α-SrCr₂O₄ / r²SCAN / formation energy: -2.69 eV/atom
Si₂(CN₂)N₂ (Aea2) / r²SCAN / formation energy: -0.77 eV/atom
NaGdBi (I4/mmm) / r2SCAN+rVV10 / formation energy: -0.58 eV/atom
Y₄Ag₃In (R3̄m) / r²SCAN / formation energy: -0.41 eV/atom